With GAM, we obtain for the (010) Ga3AlSeTe5 surface (space group #8) (slab thickness = 6.2 Å) an electron affinity of 3.78 eV. With HSE06, we obtain for La4CoBi2 (space group I4/mmm) (remark: doubtful: it includes the strain energy of another functional's geometry) an energy of formation of -0.72 eV per atom. Calculations on neutral Al on the Ir site in MgIrRhAl (space group #216) (32-atom supercell, elemental reference states) with HSE06 (remark: doubtful: it includes the strain energy of another functional's geometry) yield a defect formation energy of 0.97 eV. Calculations on a Zn substitutional on Ge (site 3 of 3) in Sr4SiGe3 (space group #25) (1 of 12 replaced) with PBEsol yield a density of states within about 0.4 eV of the Fermi level of 0.424 states/eV per atom. With vdW-DF2, we obtain for Ag2PdSnF8 (space group #2) (remark: doubtful: it includes the strain energy of another functional's geometry) an energy of formation of -1.84 eV per atom. With r2SCAN+SOC, we obtain for Ag2In6Sn (space group Cm) a density of states within about 0.4 eV of the Fermi level of 0.395 states/eV per atom. Calculations on the (11-20) surface of Mo2CoNi2Si4 (space group P-3m1) (3.8 Å film) with r²SCAN yield a computed band gap of 0.00 eV. Calculations on the (100) surface of Fr2TaOCl5 (space group I4mm) (7.1 Å film) with HSE06 yield an electron affinity of 3.27 eV. Calculations on a Pd substitutional on In in InGaO3 II (1 of 8 replaced) with r²SCAN yield a net spin moment of the cell of 1 μB and a largest spin moment on one atom of 0.613 μB. Calculations on a neutral Ar interstitial defect in Cs3RbAg2Bi2 (space group #6) (32-atom supercell, elemental reference states) with HSE06 (remark: doubtful: it includes the strain energy of another functional's geometry) yield a defect formation energy of 1.02 eV. With r2SCAN-L, we obtain for a neutral vacant Al site (next to 6 Al, 2 Pt, 4 Rh and 2 Ru) in RuRhPtAl3 (space group #38) (24-atom supercell) a density of states within about 0.4 eV of the Fermi level of 0.235 states/eV per atom. Calculations on IrNiPd4 (space group #38) with r²SCAN yield a net moment of 0.52 μB per atom.